First-principles data

Q: What does rev-vdW-DF2 give for CH3CH2I* → C2H5* + I* on Mo(110) already carrying 2.9 × 10¹⁴ (CH3)3CN/cm² (periodic surface cell of 1.75 square nanometres) (remark: this method missed its lab check on clean surfaces' barriers; any barrier to entering the layer is left out)?
A: The transition-state energy referenced to the vapor-phase reactant is -0.67 eV.

Q: What does r2SCAN+rVV10//rev-vdW-DF2 give for the reaction RhH(PF3)4* → RhH(PF3)3* + PF3* on Rh(111) precovered with 5.7 CO per nm² (1.57 nm² cell) (remark: the same calculation in rev-vdW-DF2 missed its lab check on clean surfaces' barriers; any barrier to entering the layer is left out; the slab's lower magnetic state isn't used)?
A: The transition-state energy referenced to the vapor-phase reactant is -2.17 eV.

Q: What does optB88-vdW//rev-vdW-DF2 give for N2H4* → NH2NH* + H* on Ru(0001) at a MeCp precoverage of 1.9 nm⁻² (periodic surface cell of 1.59 square nanometres) (remark: the same calculation in rev-vdW-DF2 missed its lab check on clean surfaces' barriers; any barrier to entering the layer is left out)?
A: The transition-state energy referenced to the vapor-phase reactant is -0.40 eV.

Q: What does optB88-vdW//rev-vdW-DF2 give for the reaction HCHO* → HCO* + H* on Ir(111) precovered with 7.8 CO per nm² (1.03 nm² cell) (remark: the same calculation in rev-vdW-DF2 missed its lab check on clean surfaces' barriers; the layer rearranges into a higher form than its reference, and a lower one may exist; any barrier to entering the layer is left out; the saddle is mainly another motion than the bond's breaking)?
A: The transition-state energy referenced to the vapor-phase reactant is -0.45 eV.